Simulation summary

| formula | system | method | remark | result |
|---|---|---|---|---|
| gaseous MoO2HCl | name: chlorohydridodioxomolybdenum | binary-encounter-Bethe (BEB) theory on G0W0 levels//ωB97X-D3(BJ) | not checked against measurements | σ_max (total electron-impact ionization) 10.7 Å²; E(σ_max) for electron-impact ionization 84 eV |
| gaseous MoO2Cl(OH) | name: chloro(hydroxo)dioxomolybdenum | binary-encounter-Bethe (BEB) theory on G0W0 levels//ωB97X-D3(BJ) | not checked against measurements | σ_max (total electron-impact ionization) 12.3 Å²; E(σ_max) for electron-impact ionization 88 eV |
| gaseous AlMe(NH2) | name: amido(methyl)aluminium | binary-encounter-Bethe (BEB) theory on G0W0 levels//ωB97X-D3(BJ) | this method missed its lab check | σ_max (total electron-impact ionization) 9.74 Å² |
| gaseous Si(SiCl3) | name: (trichlorosilyl)silicon | binary-encounter-Bethe (BEB) theory on Hartree-Fock orbitals with an ωB97M-V threshold | this method missed its lab check | σ_max (total electron-impact ionization) 15.5 Å² |
| gaseous SnEtCl3 | name: trichloro(ethyl)tin | binary-encounter-Bethe (BEB) theory on G0W0 levels//ωB97X-D3(BJ) | this method missed its lab check | σ_max (total electron-impact ionization) 19.5 Å² |
| gaseous Co(SiH3)(CO)4 | name: tetracarbonyl(silyl)cobalt | binary-encounter-Bethe (BEB) theory on G0W0 levels//ωB97X-D3(BJ) | not checked against measurements | σ_max (total electron-impact ionization) 19.2 Å²; E(σ_max) for electron-impact ionization 94 eV |
| gaseous GaMe2(OtBu) | name: (tert-butoxo)dimethylgallium | binary-encounter-Bethe (BEB) theory on Hartree-Fock orbitals with an ωB97M-V threshold | this method missed its lab check | σ_max (total electron-impact ionization) 20.6 Å² |
| gaseous Ru(CO)4(NH3) | name: amminetetracarbonylruthenium | binary-encounter-Bethe (BEB) theory on G0W0 levels//ωB97X-D3(BJ) | not checked against measurements | σ_max (total electron-impact ionization) 22.0 Å²; E(σ_max) for electron-impact ionization 85 eV |